Computed values

Calculations on ZrGeSi4N8 [No. 6] with PET-OMAD-S (machine-learned potential) (remark: doubtful: the cell and its end members may not have kept one structure) yield an enthalpy of mixing ΔH_mix from the P21/m end members GeSi2N4 and ZrSi2N4 of 40.63 meV per atom.